Al2Zn15La2 (#166)
functional: isotropic Eliashberg theory in r2SCAN
isotropic Eliashberg T_c: 0.0 K